DFT results

crystal & space group & system & method & calculated electronic band gap [eV] & measured \\
\hline
AlTa₂B₆ & R-3m & - & PBE & 0.00 & - \\
PtHfSi & F-43m & +2.4% (001) biaxial strain & HSE06@PBE & 1.24 & - \\
LiF & Fm-3m & biaxially strained by +1% in the (111) plane, cell otherwise fixed & PBE & 8.38 & unstrained LiF (rock salt, Fm-3m): band gap = 13.7 eV (mostly low-temperature values) \\
Nb₂HfN₃ & I4/mmm & - & PW91 & 0.00 & - \\
Re3Ga & Pm-3n & - & PBE & 0.00 & - \\
B3 ZnO & - & +2.4% (001) biaxial strain & r2SCAN & 1.05 & unstrained ZnO (zinc blende, F-43m): band gap = 3.27 eV \\
2H-SnS₂ & - & - & HSEsol & 2.01 & band gap = 2.3 eV (hexagonal) \\
beta-cristobalite SiO₂ & I-42d & +1.5% (001) biaxial strain & HSE06@PBE & 7.63 & unstrained SiO2 (amorphous, fused silica): band gap = 9.0 eV (298 K) \\
Li₃Sb & Fm-3m & uniaxial strain ∥ [111]: -2.25% & HSE06@PBE & 1.14 & unstrained Li3Sb (β, Fm-3m): band gap = 1.25 eV \\
fluorite-type BaF₂ & - & - & GW (G0W0@PBE) & 9.64 & band gap = 11.0 eV (cubic fluorite) \\
InScN2 & P3m1 & - & PBE & 1.48 & - \\
cuprite Cu₂O & - & biaxially strained by -1.5% in the (001) plane, cell otherwise fixed & WC & 0.60 & unstrained Cu2O (cuprite, Pn-3m): band gap = 2.1 eV \\
TaKO₃ & Pm-3m & +0.75% (001) biaxial strain & HSE06@PBE & 3.90 & unstrained TaKO3 (perovskite, Pm-3m): band gap = 3.6 eV \\
TiHfCO & P4/mmm & - & PBE & 0.00 & - \\
NbTaN & P3m1 & - & PBEsol & 0.00 & - \\
HfSiO₄ & I4₁/amd & pressurized to 12 GPa & HSE06@PBE & 7.67 & HfSiO4 (amorphous) at ambient pressure: band gap = 6.0 eV \\